Calculated properties

## Au3NiSr2Zn4 [Amm2, #38]
GGA-PBEsol results
density of states within about 0.4 eV of the Fermi level: 0.471 states/eV per atom
shear modulus (Hill average): 18.82 GPa
Young's modulus (Hill average): 52.23 GPa
highest zone-centre vibration of the computed cell: 239.3 cm⁻¹
energy of mixing from SrAu2Zn2 and SrNi2Zn2 in the I4/mmm structure: -8.716 meV/atom
Poisson's ratio (Hill average): 0.387

## HfRh2Zn [Immm, #71]
GGA-PBEsol results
density of states within about 0.4 eV of the Fermi level: 0.272 states/eV per atom

## RhAuNi2Ge2 [P4mm]
SCAN results
density of states within about 0.4 eV of the Fermi level: 0.239 states/eV per atom

## Ga3GeMg6Si2 [C2, #5], -0.8% biaxial strain parallel to (001)
PBEsol+D3(BJ) results
density of states within about 0.4 eV of the Fermi level: 0.225 states/eV per atom

## HfLi2Zn3 [P4/mmm, #123]
DFT-LDA results
density of states within about 0.4 eV of the Fermi level: 0.470 states/eV per atom

## As2CrTi [P-3m1, #164], constrained to the CrHfAs2 lattice
DFT-LDA results
density of states within about 0.4 eV of the Fermi level: 0.730 states/eV per atom
largest spin moment on one atom: 2.621 μB

## Ca2GaIr2Si [P4mm, #99]
OFR2 results
density of states within about 0.4 eV of the Fermi level: 0.413 states/eV per atom

## CoFe2Ir6 [P-31m, #162]
optB86b-vdW results
density of states within about 0.4 eV of the Fermi level: 1.125 states/eV per atom
spin polarisation near the Fermi level: -5.15 %
largest spin moment on one atom: 2.465 μB
energy of mixing from FeIr2 and CoIr2 in the P-3m1 structure: -6.915 meV/atom